Mo(110) with adsorbed cyclo-CH₂CH₂CH₂CH₂CHCH | detailed balance with unit sticking on r2SCAN+rVV10//rev-vdW-DF2 (remark: the same calculation in rev-vdW-DF2 missed its lab check on binding energies) | common logarithm of the desorption rate coefficient k_des in s⁻¹ at 200 °C: -4.1 | common logarithm of the desorption rate coefficient k_des in s⁻¹ at 300 °C: -0.3 | common logarithm of the desorption rate coefficient k_des in s⁻¹ at 400 °C: 2.4